DFT results

Within B3PW91, ordered Cd0.25Zn0.75Se (I-42m) is found to have a volume of 24.6 Å³/atom.
Within HSE06+D3, InSeBr (P3m1) is found to have a volume of 28.9 Å³/atom.
Ti2Ta5 (R-3m) was studied in EAM (force field), where its volume equals 17.9 Å³/atom.
Within MS2, LaCdIn2Al4 (P4/mmm) (under uniaxial strain of +3% in the [110] direction) is found to have a volume of 23.1 Å³/atom.
Within DFT-PBEsol, Ru2NiCuAl2 (P4mm) (under uniaxial strain of -0.5% in the [100] direction) is found to have a volume of 12.5 Å³/atom.
Na2TlPS4 (I-42m) was studied in DFT (r2SCAN), where its volume equals 24.9 Å³/atom.
CrMnO2F2 (Cmmm) was studied in rVV10, where its volume equals 10.9 Å³/atom.
PdNiGe2 (P2_1/m) (under 3 GPa) was studied in SevenNet-0 (machine-learned potential), where its volume equals 14.7 Å³/atom.
Sn4PbCdSe6 (C2/m) was studied in DFT-PBEsol, where its volume equals 26.1 Å³/atom.
Within DFT (r2SCAN), HgBe2Zn2STe4 (P1) is found to have a volume of 25.2 Å³/atom.
Within MACE-MPA-0 (machine-learned potential), Nb4Ag (Fmmm) is found to have a volume of 18.1 Å³/atom.
RuSn4 (P3_121) was studied in r²SCAN+rVV10, where its volume equals 22.8 Å³/atom.